{"compound": "hexagonal lithium cadmium borate", "system": "Li_Cd (q = 0), 36 atoms per supercell, pure elements as reference", "method": "PBEsol", "formation energy [eV]": 0.0}